DFT results

Formula; System; Theory; Remark; C_Q (e²qQ/h) of ⁶⁷Zn [MHz]
amorphous indium gallium zinc oxide with an atomic ratio of In:Ga:Zn = 1:2:1; "Zn atom (bonded to 5 O; 3.62 Å from the defect) at an O vacancy holding one H (charge -1; as H on metal; the missing O was bonded to 1 In, 2 Ga and 1 Zn; nearest metals Ga at 1.8 Å, In at 2.0 Å, In at 2.2 Å, Zn at 2.5 Å and In at 3.2 Å)"; HSE06 on r²SCAN geometries; "such values missed their lab check; a learned potential made the glass; the structure isn't a minimum in HSE06; metals trap two of the electrons, and in HSE06 such forms are almost never as stable as charge +1"; 18.9